Calculated properties

Formula	Case	Theory	Remark	Result
the aqueous oxidation of the Si-H bond of Si-H at a corner of a ten-atom cage cut from silicon and capped with H, as on a (111) face (a cluster model of silicon) by peracetic acid with HF	3 further explicit waters, etchant at 1 mol/L, its parts already together, one-step oxidation	PBE0-D3(BJ)/SMD//B3LYP-D4	this method missed its lab check; another saddle is lower in this method	ΔG‡ at 25 °C (maximum rise in G from the reactants or any prior minimum) 114.3 kJ mol⁻¹; log10 of the reaction rate per bond in 1/s from the Eyring equation at 25 °C with the preassociated etchant complex at 1 M -7.2
aqueous-phase Si–N bond breaking by HF in silicon nitride modeled by the SiF3-NHSi(NH2)3 cluster	3 added explicit waters, c(etchant) = 1 mol/L, along the associative path	ωB97M-V/C-PCM//B3LYP-D4	this method missed its lab check; another path, with a much lower barrier, may be taken instead; ωB97M-V's Si-N barriers are far below those from measured etch rates	ΔG‡ at 25 °C (maximum rise in G from the reactants or any prior minimum) 45.6 kJ mol⁻¹; log10 of the Eyring rate constant per bond (s⁻¹) at 25 °C and 1 M etchant 4.8
the aqueous cleavage of the Si-O bond of Si(OH)3-OB(OH)3⁻ (a cluster model of borosilicate glass) by two HF	3 further explicit waters, etchant at 1 mol/L, its parts already together, an alternative to the lowest path found, associative path	LC-ωPBE-D3(BJ)/SMD//B3LYP-D4	this method missed its lab check	ΔG‡ at 25 °C (maximum rise in G from the reactants or any prior minimum) 63.6 kJ mol⁻¹
Zr–O bond cleavage in Zr(OH)3-OZr(OH)3 (ZrO2 cluster model) by acetic acid in aqueous solution	microsolvated by 3 extra waters, 1 mol/L etchant, metal binds the entering ligand first	LC-ωPBE-D3(BJ)/SMD//B3LYP-D4	this method missed its lab check; the metal has fewer neighbors than in many solids, so may react far more easily than its film; the metal may hold too few waters; ωB97M-V's barriers on metals are below measured ones; forms with a further bridge, which can be much lower, were left out	ΔG‡ at 25 °C (maximum rise in G from the reactants or any prior minimum) 48.4 kJ mol⁻¹; log10 of the Eyring rate constant per bond (s⁻¹) at 25 °C and 1 M etchant 4.3
Si–O bond cleavage in water of the SiON model cluster Si(NH2)3–OSiH3 by two equivalents of HF	3 additional explicit water molecules, 1 M preassociated etchant, associative pathway	ωB97M-V/C-PCM//B3LYP-D4	this method missed its lab check; probably overstates the barrier, as another protonated group would leave first	ΔG‡ at 25 °C (maximum rise in G from the reactants or any prior minimum) 71.0 kJ mol⁻¹; log10 of the reaction rate per bond in 1/s from the Eyring equation at 25 °C with the preassociated etchant complex at 1 M 0.3
the aqueous oxidation of the Ge-Ge bond of GeH2(OH)-GeH3 (a cluster model of germanium) by ClO⁻	3 further explicit waters, etchant at 1 mol/L, multistep oxidation	ωB97M-V/SMD//B3LYP-D4	this method missed its lab check; only the oxidant's O transfer was searched, and its Cl transfer may be much faster; ωB97M-V's barriers for Ge and SiGe are far above those from measured etch rates	ΔG‡ at 25 °C (maximum rise in G from the reactants or any prior minimum) 94.8 kJ mol⁻¹; log10 of the Eyring rate constant per bond (s⁻¹) at 25 °C and 1 M etchant -3.8; log k2 (Eyring, per bond, k2 in M⁻¹ s⁻¹, 25 °C, infinite dilution) -3.8
Si–N bond cleavage in water of the SiON model cluster Si(OSiH3)3–NHSiH3 by two equivalents of HF	3 additional explicit water molecules, 1 M preassociated etchant, associative pathway	ωB97M-V/SMD//B3LYP-D4	this method missed its lab check; ωB97M-V's Si-N barriers are far below those from measured etch rates	ΔG‡ at 25 °C (maximum rise in G from the reactants or any prior minimum) 46.5 kJ mol⁻¹; log10 of the reaction rate per bond in 1/s from the Eyring equation at 25 °C with the preassociated etchant complex at 1 M 4.6
Si-Si bond oxidation of SiH3-SiH3 (silicon cluster model) by HO2⁻ in aqueous solution	1 M etchant solution, multistep oxidation mechanism, no additional H₂O modeled explicitly	ωB97M-V/C-PCM//B3LYP-D4	this method missed its lab check; with so few waters the barrier may be far off	ΔG‡ at 25 °C (maximum rise in G from the reactants or any prior minimum) 38.3 kJ mol⁻¹; log10 of the Eyring rate constant per bond (s⁻¹) at 25 °C and 1 M etchant 6.1
Si(OH)3-Si(SiH3)2GeH3 + H2O2 reaction in water (Si-Si bond oxidation, SiGe cluster model)	microsolvated by 3 additional H2O, c(etchant) = 1 mol/L, oxidation in multiple steps	LC-ωPBE-D3(BJ)/SMD//B3LYP-D4	this method missed its lab check	ΔG‡ at 25 °C (maximum rise in G from the reactants or any prior minimum) 128.6 kJ mol⁻¹; log10 of the Eyring rate constant per bond (s⁻¹) at 25 °C and 1 M etchant -9.7
aqueous cleavage of the Si-O bond of Si(CH3)2-O in the ring Si(CH3)2O(SiH2O)3 (a cluster model of a low-k organosilicate) by HF with H3O⁺	1 M pre-complexed etchant, +3 explicit H2O, direct reaction, no adduct formed	LC-ωPBE-D3(BJ)/SMD//B3LYP-D4	this method missed its lab check	ΔG‡ at 25 °C (maximum rise in G from the reactants or any prior minimum) 90.0 kJ mol⁻¹; log10 of the reaction rate per bond in 1/s from the Eyring equation at 25 °C with the preassociated etchant complex at 1 M -3.0
water-induced Si–Ge bond scission in aqueous Si(OH)3-Ge(GeH3)3 (a molecular model of SiGe)	pure water, 3 explicit water molecules added, associative alternative to the lowest pathway identified	LC-ωPBE-D3(BJ)/SMD//B3LYP-D4	this method missed its lab check; ωB97M-V's barriers for Ge and SiGe are far above those from measured etch rates	ΔG‡ at 25 °C (maximum rise in G from the reactants or any prior minimum) 85.2 kJ mol⁻¹
oxidation of the Si–Si bond in the silicon cluster model SiH2(OH)-SiF3 by HO2⁻ in aqueous solution	3 addl. explicit H2O, 1 M etchant, alt. path (not lowest found), stepwise oxidation	DLPNO-CCSD(T)/CBS//B3LYP-D4 plus ωB97M-V/SMD solvation	this method missed its lab check	ΔG‡ at 25 °C (maximum rise in G from the reactants or any prior minimum) 72.0 kJ mol⁻¹